DFT results

compound; space group; system; method; remark; result
tetragonal CHN; #107; at p = 2 GPa; rVV10; doubtful; hole mass (harmonic mean over directions) 2.177 m_e
KLiZnTe2; I-4m2; -; PBEsol; without LO-TO splitting; highest zone-center phonon 344 cm-1
C5H3Cl2N; #42; -; BEEF-vdW; -; computed smallest direct gap 4.006 eV
ordered In0.5Ga0.5Sb; #166; -; LDA; -; "density of states within about 0.2 eV of the Fermi level 0.560 states/eV per atom; mean Fermi velocity 9.216 10⁵ m/s"
SiCoGe; Pnma; +2% uniaxial strain along [010], other dimensions held; PET-OMat-S (machine-learned potential); -; "energy relative to the unstrained cell 3.237 meV/atom; uniaxial stress, positive in tension 3.443 GPa"
NbSbSc2; #40; -; r2SCAN; -; formation energy -0.40 eV/atom
Ga5AlP2Sb4; C2; -2.4% biaxial strain in the (001) plane, other dimensions held; HSE06; -; computed smallest direct gap 1.355 eV
K2PtBr6; P4/mnc; -; PBEsol; -; computed smallest direct gap 1.357 eV
Ag2Pd5Zr; #139; -; LDA (VWN); -; density of states within about 0.2 eV of the Fermi level 0.338 states/eV per atom
CsS2Y; #166; -; r2SCAN; -; electron effective mass 0.48 m_e
CoPd2PtSi4; #6; -; vdW-DF-cx; -; density of states within about 0.2 eV of the Fermi level 0.282 states/eV per atom
FeGaIn; #47; ferromagnetic (100) planes stacked antiferromagnetically; r2SCAN; -; magnetic moment 0.00 μB/atom